[RPBE//r²SCAN+rVV10] bare (111) face of copper, reaction OctSH → SH* + C8H17* (OctSH = 1-octanethiol), 1.48 nm² cell (remark: not checked against measurements): E(adsorbed products) − E(separated reactants) = 1.01 eV
[RPBE//rev-vdW-DF2] conversion of an adsorbed C5 ring to adsorbed CCCCC on Ir(211), ring-C5: a ring of bare carbon atoms (remark: not checked against measurements): ΔE of reaction with adsorbates at infinite separation = -1.65 eV
[rev-vdW-DF2//r²SCAN+rVV10] bare (110) face of tungsten, reaction MoOCl4 → MoOCl3* + Cl* at a full inhibitor layer of (dimethylamino)trimethylsilane (bound by SiMe3(NMe2) → SiC5H14N* + ½ H2; 2.0 per nm²), less one molecule per cell,, 1.48 nm² cell (remark: not checked against measurements): E(adsorbed products) − E(separated reactants) = -6.54 eV
[rev-vdW-DF2] *AlH(CH3)Cl → *AlH(CH3) + *Cl on the Al/Ni-terminated NiAl(110) facet (remark: this method puts whole depositions too far uphill): ΔE of reaction with adsorbates at infinite separation = 0.43 eV